Simulation summary

compound & system & method & remark & shortest bond from adsorbate P to surface Hf [Å] & largest change in P-H bond length on adsorption [Å] \\
\hline
PH$_{3}$ on amorphous HfO$_{2}$ with 6.7 OH/nm² & associative (non-dissociative) adsorption at 0.84 nm⁻² & r2SCAN+rVV10 & one small patch, and a learned potential made the glass & 2.98 & -0.006 \\